{"formula": "Mn4O7", "sg": "P-1", "xc": "r²SCAN+U", "elastic stiffness constant C11 [GPa]": 290, "elastic stiffness constant C12 [GPa]": 132, "elastic stiffness constant C13 [GPa]": 137, "elastic stiffness constant C22 [GPa]": 295, "elastic stiffness constant C23 [GPa]": 118, "elastic stiffness constant C33 [GPa]": 273}
{"formula": "In2MgSr8", "sg": "Immm", "xc": "r2SCAN", "elastic stiffness constant C44 [GPa]": 11.7, "elastic stiffness constant C55 [GPa]": 17.1, "elastic stiffness constant C66 [GPa]": 14.5}
{"formula": "YNi2B2", "sg": "C2/c", "xc": "r2SCAN", "elastic stiffness constant C11 [GPa]": 322, "elastic stiffness constant C12 [GPa]": 119, "elastic stiffness constant C13 [GPa]": 95.4, "elastic stiffness constant C22 [GPa]": 213, "elastic stiffness constant C23 [GPa]": 156, "elastic stiffness constant C33 [GPa]": 293}
{"formula": "C28H34CdN6O10", "sg": "P-1", "xc": "r²SCAN+rVV10", "elastic stiffness constant C45 [GPa]": -2.4, "elastic stiffness constant C46 [GPa]": 2.0, "elastic stiffness constant C56 [GPa]": -3.6}